Computed values

formula & space group & system & method & separation of the silicon–carbon neighbours most extended by the load at 0% applied tensile strain [angstrom] & separation of the silicon–carbon neighbours most extended by the load at 1% applied tensile strain [angstrom] & separation of the silicon–carbon neighbours most extended by the load at 2.5% applied tensile strain [angstrom] & separation of the silicon–carbon neighbours most extended by the load at 5% applied tensile strain [angstrom] & separation of the silicon–carbon neighbours most extended by the load at 7.5% applied tensile strain [angstrom] & separation of the silicon–carbon neighbours most extended by the load at 10% applied tensile strain [angstrom] \\
\hline
SiC & F-43m & under a constant hydrostatic pressure of 4 GPa, in tension along [100], other stresses relaxed, stress and strain counted from the hydrostatic state & DFT-r2SCAN & 1.875 & 1.878 & 1.883 & 1.893 & 1.904 & 1.917 \\